DFT results

Formula; Symmetry; Case; Theory; Remark; Result
(10-10)-oriented TiNbN2 surface; P63/mmc, No. 194; -; r2SCAN; -; workfunction 3.44 eV
(010)-oriented ZnRuO4 surface; P2/c, No. 13; -; r2SCAN; -; workfunction 6.47 eV
(21-30)-oriented Zr5Sn3P surface; P63/mcm, No. 193; -; r2SCAN; -; workfunction 4.21 eV
(021)-oriented orthorhombic CaVO3 surface; Pnma, No. 62; -; r2SCAN; perhaps lowered by a distortion; surface energy 1.08 J/m^2
Y2CoRu3; R-3m, No. 166; -; r2SCAN+rVV10; -; E_surf for the lowest-energy termination of the most easily formed face 1.69 J/m^2
LiCd2InSe4; Pmn21, No. 31; -; r2SCAN; no self-trapped carrier was found; EST(h⁺) 0.00 eV
Mg2Ga2SeS4; P3m1, No. 156; -; r2SCAN+rVV10; -; mean atomic volume 20.6 Å3/atom
(51-2)-oriented Pd13Al2 surface; C2/m, No. 12; -; r2SCAN; -; workfunction 5.03 eV
Zr4Zn2O; C2/m, No. 12; face: (1 0 0); r2SCAN; -; "E_surf of the energetically most favourable (100) termination 1.43 J/m^2; work function of the most stable (100) termination 3.85 eV"
RbNbSBr4; C2, No. 5; -; HSE06; -; theoretical minimum direct band gap 2.83 eV
VCu2; P4/nmm; -; r2SCAN; -; "ρλ 10.1 10⁻¹⁶ Ω m²; best-axis resistivity scaling figure of merit ρ0 × λ 8.1 10⁻¹⁶ Ω m²; ρ × λ (worst-case axis) 19.8 10⁻¹⁶ Ω m²; net transport spin polarization along the majority-spin direction 0.00 %"
(0001)-oriented Sb2Se2S surface; R-3m, No. 166; -; the study of adsorption in HSE06 (starting from r2SCAN+rVV10's structures); -; ΔE_ads(CO) at the HSE06 level 0.01 eV